DFT results

[DD-PBE0] F_O defect in amorphous InGaZnO4 with a low mass density of 5.53 g cm⁻³, fourfold O site in the pristine host, with Ga at 1.87 Å and In at 2.11, 2.24 and 2.42 Å (remark: a learned potential made the glass; not checked against measurements; one site in one model; includes a lasting rearrangement of the glass): Fermi level, counted upwards from the conduction band minimum, at which the ion takes two electrons and parts into a neutral O vacancy and a distant ion (charge +1) = 0.07 eV